aqueous-phase [Co(C₅HF₆O₂)(H₂O)₄]+, octahedral, quartet, ligand bound by 2 carbonyl O; ligand, in any protonation state: hexafluoroacetylacetonate / ωB97M-V/SMD//B3LYP-D4 with no outer waters / Wiberg bond order from cobalt to the ligand's carbonyl O 0.18 / lowest Co–O(H2O) WBI 0.15 / maximum Co–OH₂ Wiberg bond index 0.16
cubic copper in Fm3̄m, no. 225, W randomly substituted for Cu, defect-to-lattice-site ratio 5.8:100 / PBEsol / typical nearest-neighbor distance d(W–W) 3.21 Å / typical dNN(W→Cu) 2.56 Å / typical nearest-neighbor distance d(Cu–Cu) 2.50 Å
interfacial Mg in the Cu(111)/SiO₂(0001) coincidence interface (crystalline SiO₂, α-quartz structure, O-terminated), most stable interstitial site that displaces no host atom, one solute atom per 0.66 nm², matched at 4:1 surface cells, rotated by 0°, SiO2 strained by 2.8% and 2.8% / r2SCAN (remark: not checked against measurements; an idealized interface, with no sites tried inside the SiO2) / E_seg relative to a substitutional site in bulk Cu (negative if bound) -2.03 eV
Si₀.₅Ge₀.₅(100) surface with OH bound to the Si atom and H to the Ge atom of each dimer, on alternating sides of the row, surface O atom (bonded to Si, and to Zr of the adsorbate; level with the adsorbate-free surface's top heavy atom) beside reacted Zr(NMe2)4 (turned into C8H25N4Zr (with H from the slab, on O)), surface coverage 0.82 nm⁻² / r2SCAN+rVV10 (remark: one random arrangement of the alloy; other products may be lower) / length of the O–Si bond 1.62 Å / d(O–Zr_ads) 2.03 Å